DD-r2SCANH predicts that trigonal MnO6RaTe (space group P312) (at 2 GPa) has a computed band gap of 4.7 eV.
DFT-LDA gives rhombohedral B4CCl6O (space group R3m) (at 1.5 GPa) (remark: doubtful) a hole mass (harmonic mean over directions) of 5.657 m_e.